According to LAK on r2SCAN geometries, an O atom (bonded to 3 In and 1 Ga; 3.10 Å from the defect) at interstitial H (charge +1; as a hydroxyl; nearest metals Ga at 2.3 Å, In at 2.4 Å, Ga at 2.5 Å, In at 2.7 Å and Ga at 2.8 Å) in amorphous In-Ga-O with In:Ga = 1:5 (remark: such values missed their lab check; a learned potential made the glass) has an oxygen-17 quadrupolar coupling C_Q of -2.15 MHz.

According to HSE06 on r2SCAN geometries, an O atom (bonded to 2 In and 2 Ga; to 2 In and 1 Ga without the defect; 2.86 Å from the defect) at an O vacancy holding one H (charge -1; as H on metal; the missing O was bonded to 2 In, 1 Ga and 1 Zn; nearest metals Zn at 1.8 Å, Ga at 2.0 Å, In at 2.2 Å, In at 2.6 Å and In at 3.3 Å) in In-Ga-Zn oxide (amorphous, 3:2:1 metal atomic ratio) (remark: such values missed their lab check; a learned potential made the glass; it may ionize in a larger cell; metals trap two of the electrons, and in HSE06 such forms are almost never as stable as charge +1; includes a lasting rearrangement of the glass) has an oxygen-17 quadrupolar coupling C_Q of 3.22 MHz.

At the HSE06 on r2SCAN geometries level, an O atom (bonded to 3 In and 1 Zn; 3.26 Å from the defect) at an O vacancy holding one H (charge +1; as H on metal; the missing O was bonded to 1 Ga and 3 Zn; nearest metals Zn at 2.0 Å, Zn at 2.2 Å, Ga at 2.3 Å, Zn at 2.7 Å and Zn at 3.3 Å) in In-Ga-Zn oxide (amorphous, 2:1:2 metal atomic ratio) (remark: such values missed their lab check; a learned potential made the glass) shows an oxygen-17 quadrupolar coupling C_Q of -2.24 MHz.

At the r2SCAN level, an O atom (bonded to 2 Ga and 1 Zn; 1.74 Å from the defect) at interstitial H (charge -1; as a hydroxyl; nearest metals Zn at 2.4 Å, Ga at 2.4 Å, Ga at 2.4 Å, Zn at 2.5 Å and Ga at 2.6 Å) in amorphous Ga-Zn-O with Ga:Zn = 2:1 (remark: such values missed their lab check; a learned potential made the glass; metals trap two of the electrons; includes a lasting rearrangement of the glass; the sign means little, as η is near 1) shows an oxygen-17 quadrupolar coupling C_Q of -3.93 MHz and an EFG tensor asymmetry of 0.98.